DFT results

compound & system & theory & result \\
\hline
first intermediate in the aqueous cleavage of the Ga-O bond of Ga(OH)2(H2O)-OGa(OH)2(H2O) (a cluster model of Ga2O3) by HO2⁻ (keeping its O-O bond) & 3 further explicit waters, etchant at 1 mol/L, a path on which the metal first binds the new group; at this point: with the bond whole and a new group other than water on the metal & B3LYP-D4/C-PCM & d(Ga–O) for the bond to the leaving group 1.812 Å \\
protolytic elimination of CH$_{4}$ from Ga(CH$_{3}$)$_{3}$ + H$_{2}$O$_{2}$ to form Ga(CH$_{3}$)$_{2}$(OOH) in the gas phase & - & ωB97X-D3(BJ) & distance between the newly bonded Ga and O atoms in the first product 1.83 Å; Mayer's bond order for the new gallium-oxygen bond in the first-listed product 0.99; Hirshfeld atomic charge of gallium in product 1 0.56 e; r_H–C (new bond in product 2) 1.10 Å; H–C Mayer bond order in the second product (new bond) 1.00 \\
intermediate in the aqueous cleavage of the Ga-O bond of Ga(OH)2(H2O)-OZn(OH)(H2O)2 (a cluster model of an oxide of In, Ga, Zn or Sn, such as IGZO or ITO) by H3PO4 & 3 further explicit waters, etchant at 1 mol/L, a path on which the metal first binds the new group; at this point: with the bond whole and a new group other than water on the metal & B3LYP-D4/C-PCM & d(Ga–O) for the bond to the leaving group 1.881 Å \\
first reaction intermediate formed when H$_{3}$PO$_{4}$ breaks the Ga-O bond of GaF$_{2}$(H$_{2}$O)-OGa(OH)$_{2}$(H$_{2}$O) (a model cluster for Ga$_{2}$O$_{3}$) in water & 3 further explicit waters, etchant at 1 mol/L, a path on which the metal first binds the new group; at this point: with the bond whole and a new group other than water on the metal & B3LYP-D4/C-PCM & d(Ga–O) for the bond to the leaving group 1.962 Å \\
the second transition state in the aqueous cleavage of the Ga-O bond of Ga(OH)2(H2O)-OIn(OH)2(H2O) (a cluster model of an oxide of In, Ga, Zn or Sn, such as IGZO or ITO) by F⁻ & 3 further explicit waters, etchant at 1 mol/L, a path on which the metal first binds the new group; at this point: Ga-O breaks & B3LYP-D4/C-PCM & d(Ga–O) for the bond to the leaving group 2.745 Å; imaginary frequency magnitude 63 cm^-1 \\
first transition state in the aqueous cleavage of the Ga-O bond of Ga(OH)2(H2O)-OSi(OH)3 (a cluster model of a silicate of Ga) by HF2⁻ & 3 further explicit waters, etchant at 1 mol/L, a path on which the metal first binds the new group; at this point: Ga-F forms and H transfer & B3LYP-D4/C-PCM & d(Ga–O) for the bond to the leaving group 1.829 Å; imaginary frequency magnitude 116 cm^-1; bond-forming Ga–F distance 2.669 Å; ∠(incoming group···central atom–leaving group) 84 deg \\
protolytic elimination of CH$_{4}$ from Ga(CH$_{3}$)$_{3}$ + HCOOH to form Ga(HCOO)(CH$_{3}$)$_{2}$ in the gas phase & - & ωB97X-D3(BJ) & distance between the newly bonded Ga and O atoms in the first product 2.05 Å; Mayer's bond order for the new gallium-oxygen bond in the first-listed product 0.98; Hirshfeld atomic charge of gallium in product 1 0.54 e; r_H–C (new bond in product 2) 1.10 Å; H–C Mayer bond order in the second product (new bond) 1.00 \\
first intermediate in the aqueous cleavage of the Ga-O bond of [Ga(OH)3-OSi(OH)3]⁻ (a cluster model of a silicate of Ga) by H2O2 (keeping its O-O bond) & 3 further explicit waters, etchant at 1 mol/L, a path on which the metal first binds the new group; at this point: with the bond whole and a new group other than water on the metal & B3LYP-D4/C-PCM & d(Ga–O) for the bond to the leaving group 1.847 Å \\
gaseous Ga(OiPr)⁺ & doublet, cation of: isopropoxogallium & ωB97X-D3(BJ) & internuclear separation R(Ga–O) 1.828 Å \\